First-principles data

According to PBEsol on HSE06 geometries, a carbon atom occupying an oxygen lattice site next to an oxygen vacancy in monoclinic hafnium oxide (charge +1, spin 1/2, on the O site with 4 Hf at a mean 2.20 Å and the O site with 3 Hf at a mean 2.08 Å, about C1 symmetry, nucleus: O with 3 Hf at 2.01 to 2.17 Å, 3.03 Å from the atom with the most spin) (remark: this charge is never the stable one) has an isotropic ¹⁷O hyperfine coupling a of -3.27 MHz, an axial ¹⁷O hyperfine coupling b (A∥ = a + 2b) of -4.41 MHz, a quadrupole coupling eQVzz/h of ¹⁷O of 0.64 MHz and a net spin on the atom (in its Voronoi cell) of 0.027 electrons.